B3LYP-D4/C-PCM gives the first intermediate along the pathway for aqueous Al–P cleavage by HCl in AlP modeled as the Al(OH)2(H2O)-PH2 cluster (3 further explicit waters, etchant at 1 mol/L, its parts already together, a path on which the metal first binds the new group; at this point: with the bond whole and a new group other than water on the metal) an Al–P_LG distance (LG: leaving group) of 2.355 Å, an Al–Cl bond distance (new bond) of 2.193 Å and an angle between the newly bound group and the leaving group at the reaction center of 108 degrees.